Simulation summary

ordered Hf₀.₂₅Zr₀.₂₅Ti₀.₅S₂ in P3m1
functional: r2SCAN+D3(BJ)
remark: without LO-TO splitting
maximum zone-center phonon frequency (no LO-TO splitting): 378 1/cm

Bi₄Se₃O₄ in Amm2, -3.6% biaxial strain in the (010) plane
functional: DFT (PBEsol)
remark: without LO-TO splitting
maximum zone-center phonon frequency (no LO-TO splitting): 412 1/cm

ordered In₀.₅Al₀.₅P₀.₂₅As₀.₇₅ in R3m
functional: PET-OMat-S+D3(BJ) (machine-learned potential)
remark: without LO-TO splitting
maximum zone-center phonon frequency (no LO-TO splitting): 368 1/cm

BaPbTe₂ in R3̄m
functional: DFT (r2SCAN)
remark: without LO-TO splitting
maximum zone-center phonon frequency (no LO-TO splitting): 104 1/cm